Simulation summary

According to hybrid DFT (HSE06), inverse Heusler Fe2CoSi (110) (7.8 Å slab) has a highest spin moment of any atom of 3.192 Bohr magnetons.